* 4H-SiC in P63mc, interstitial Cu, 4H polytype, charge +1, no free-carrier scattering, averaged over directions: PBEsol (partly with r2SCAN force constants) + T-matrix and Boltzmann transport (remark: the same calculation in r2SCAN missed its lab check on dopants that give free carriers; the defect's scattering is probably a little low; from a small supercell, whose images affect the defect strongly) lattice thermal conductivity (LTC) with 1 × 10^17 defects/cm^3 at T = 300 K 422 W/m-K, lattice thermal conductivity at 300 K for a defect concentration of 1 × 10¹⁸ cm⁻³ 397 W/m-K, κ_lat(300 K) at a defect concentration of 1×10¹⁹ cm⁻³ 311 W/m-K, lattice thermal conductivity κ_L (300 K, 1e20 defects/cm³) 173 W/m-K